* an isolated pair of neutral Li and Cd atoms, lowest electronic state found: scalar-relativistic r2SCAN energy difference ΔE between the second-lowest and lowest electronic configurations found at a separation of 0.4 Å 0.61 eV, energy difference ΔE between the second-lowest and lowest electronic configurations found at a separation of 0.45 Å 0.50 eV, energy difference ΔE between the second-lowest and lowest electronic configurations found at a separation of 0.5 Å 0.39 eV, energy difference ΔE between the second-lowest and lowest electronic configurations found at a separation of 0.6 Å 0.26 eV, energy difference ΔE between the second-lowest and lowest electronic configurations found at a separation of 0.7 Å 0.29 eV, energy difference ΔE between the second-lowest and lowest electronic configurations found at a separation of 0.8 Å 0.62 eV
* isolated neutral K–In diatomic system, best candidate found for the electronic ground state: scalar-relativistic r2SCAN energy difference ΔE between the second-lowest and lowest electronic configurations found at a separation of 2.4 Å 0.42 eV, energy difference ΔE between the second-lowest and lowest electronic configurations found at a separation of 2.6 Å 0.15 eV, energy difference ΔE between the second-lowest and lowest electronic configurations found at a separation of 2.8 Å 0.09 eV, energy difference ΔE between the second-lowest and lowest electronic configurations found at a separation of 3 Å 0.29 eV
* an isolated pair of neutral Ni and Cu atoms, lowest electronic state found: scalar-relativistic r2SCAN energy difference ΔE between the second-lowest and lowest electronic configurations found at a separation of 0.3 Å 0.58 eV, energy difference ΔE between the second-lowest and lowest electronic configurations found at a separation of 0.7 Å 0.97 eV, energy difference ΔE between the second-lowest and lowest electronic configurations found at a separation of 0.9 Å 0.01 eV, energy difference ΔE between the second-lowest and lowest electronic configurations found at a separation of 1 Å 0.01 eV, energy difference ΔE between the second-lowest and lowest electronic configurations found at a separation of 1.1 Å 0.35 eV, energy difference ΔE between the second-lowest and lowest electronic configurations found at a separation of 1.2 Å 0.97 eV
* isolated Bi⁰–Bi⁰ atom pair, best candidate found for the electronic ground state: scalar-relativistic r2SCAN energy difference ΔE between the second-lowest and lowest electronic configurations found at a separation of 0.45 Å 0.24 eV, energy difference ΔE between the second-lowest and lowest electronic configurations found at a separation of 0.8 Å 0.78 eV, energy difference ΔE between the second-lowest and lowest electronic configurations found at a separation of 0.9 Å 0.53 eV, energy difference ΔE between the second-lowest and lowest electronic configurations found at a separation of 1 Å 0.85 eV
* an isolated pair of neutral Ti and Lu atoms, lowest electronic state found: scalar-relativistic r2SCAN energy difference ΔE between the second-lowest and lowest electronic configurations found at a separation of 0.9 Å 0.99 eV, energy difference ΔE between the second-lowest and lowest electronic configurations found at a separation of 1 Å 0.20 eV, energy difference ΔE between the second-lowest and lowest electronic configurations found at a separation of 1.1 Å 0.43 eV, energy difference ΔE between the second-lowest and lowest electronic configurations found at a separation of 1.2 Å 0.41 eV, energy difference ΔE between the second-lowest and lowest electronic configurations found at a separation of 1.3 Å 0.04 eV, energy difference ΔE between the second-lowest and lowest electronic configurations found at a separation of 1.4 Å 0.30 eV
* isolated neutral Be–F diatomic system, best candidate found for the electronic ground state: scalar-relativistic r2SCAN energy difference ΔE between the second-lowest and lowest electronic configurations found at a separation of 0.05 Å 0.62 eV
* isolated neutral Cl–V diatomic system, best candidate found for the electronic ground state: scalar-relativistic r2SCAN energy difference ΔE between the second-lowest and lowest electronic configurations found at a separation of 0.25 Å 0.79 eV, energy difference ΔE between the second-lowest and lowest electronic configurations found at a separation of 0.4 Å 0.39 eV, energy difference ΔE between the second-lowest and lowest electronic configurations found at a separation of 0.8 Å 0.88 eV, energy difference ΔE between the second-lowest and lowest electronic configurations found at a separation of 0.9 Å 0.15 eV, energy difference ΔE between the second-lowest and lowest electronic configurations found at a separation of 1 Å 0.74 eV, energy difference ΔE between the second-lowest and lowest electronic configurations found at a separation of 1.1 Å 0.12 eV
* isolated neutral Mn–Te diatomic system, best candidate found for the electronic ground state: scalar-relativistic r2SCAN energy difference ΔE between the second-lowest and lowest electronic configurations found at a separation of 1.8 Å 0.89 eV